With PET-MAD-S 1.6 (machine-learned potential), we obtain for a neutral S antisite on the Se site in MgCdSSe (No. 156) (36-atom cell, from the pure elements) a ΔEf of -0.27 eV.
Calculations on the (11-20) In2AlNP2 surface (No. 156) (5.8 Å film) with DFT (PBEsol) yield an ionization potential (IP) of 5.16 eV.
Calculations on ScZnAlO4 (No. 74) with SevenNet-l3i5 (machine-learned potential) yield a Hill-averaged shear modulus GH of 78.60 GPa and a VRH Young's modulus of 203.3 GPa.
With DFT (PBEsol), we obtain for the (10-10) SrAs surface (No. 189) (21.4 Å film) a workfunction of 2.69 eV.
With DFT (PBE), we obtain for the (11-20) surface of Ga3PAsSb (P3m1) (8.1 Å film) an ionization potential (IP) of 4.76 eV.
Calculations on the (001) TiRu2 surface (No. 141) (11.7 Å film) with DFT (PBEsol) yield an avg. NN distance rNN of 2.618 angstrom, a film thickness (nucleus to nucleus) of 9.737 angstrom and a minimum interatomic distance of 2.573 angstrom.
With r2SCAN meta-GGA, we obtain for the (110) NbVO4 surface (No. 109) (4.7 Å film) a theoretical band gap of 0.60 eV.
With DFT (PBE), we obtain for a neutral Zn vacancy defect in MgZnO2 (No. 115) (32-atom cell) a net spin magnetization integrated over the cell of 2 μ_B and a highest spin moment of any atom of 0.182 μ_B.